Calculated properties

Formula, Symmetry, Theory, Formation energy [eV per atom], observed
GeLa, Cmcm, r2SCAN meta-GGA, -0.93, -
MgN₄NaScW, Pc, r2SCAN meta-GGA, -1.11, -
DyHS, P63/mmc, r²SCAN+rVV10, -1.83, -
OSc₄Y, Cmcm, r²SCAN+rVV10, -0.97, -
Ge2AsTe, R-3m, r²SCAN+rVV10, 0.08, -
Y2AsBr2, R-3m, vdW-DF3-opt2, -1.69, -
alpha-CrF₆Li₃, -, HSE06 hybrid DFT, -3.09, -
rock-salt InP, -, r2SCAN meta-GGA, -0.10, InP (F-43m): formation enthalpy = -88.7 kJ/mol (298 K)